According to SevenNet-0 (machine-learned potential), Ti6Al2PN in C2/m has a modulus of rigidity (Hill average) of 39.42 GPa, a Young's modulus (Voigt–Reuss–Hill average) of 106.3 GPa, a Γ-point frequency of the computational cell's topmost phonon branch of 516.8 cm-1, a Poisson's ratio (Voigt–Reuss–Hill average) of 0.349, a v$_L$ (polycrystal) of 6.435 km/s and a polycrystalline shear wave velocity of 3.099 km/s.

According to PET-OMat-S (machine-learned potential), TiWCu in P4/nmm has a modulus of rigidity (Hill average) of 79.83 GPa, a Young's modulus (Voigt–Reuss–Hill average) of 208.2 GPa, an elastic modulus C$_{11}$ of 266.2 GPa, an elastic modulus C$_{12}$ of 153.2 GPa, an elastic modulus C$_{13}$ of 116.8 GPa and an elastic modulus C$_{33}$ of 286.3 GPa.

According to SevenNet-0 (machine-learned potential), Ba$_2$Pt$_3$Cu in R-3m has a modulus of rigidity (Hill average) of 27.03 GPa, a Young's modulus (Voigt–Reuss–Hill average) of 73.80 GPa, an elastic modulus C$_{11}$ of 145.0 GPa, an elastic modulus C$_{12}$ of 85.96 GPa, an elastic modulus C$_{13}$ of 65.03 GPa and an elastic modulus C$_{33}$ of 113.7 GPa.

At the PET-OMAD-S (machine-learned potential) level, ZrBi in P213 shows a modulus of rigidity (Hill average) of 41.76 GPa, a Young's modulus (Voigt–Reuss–Hill average) of 108.8 GPa, an elastic modulus C$_{11}$ of 175.7 GPa, an elastic modulus C$_{12}$ of 50.27 GPa, an elastic modulus C$_{44}$ of 31.64 GPa and a Poisson's ratio (Voigt–Reuss–Hill average) of 0.303.